Computed values

[GGA-PBE] Ti3C2Ge [#194]: ΔHf = -0.9 eV/atom